Computed values

formula, space group, theory, remark, mixing energy relative to LaCO3F and LaSiO3F in the P-62m structure [meV/atom]
La3Si2CO9F3, "Amm2, #38", BEEF-vdW, doubtful: it includes the strain energy of another functional's geometry, 20.41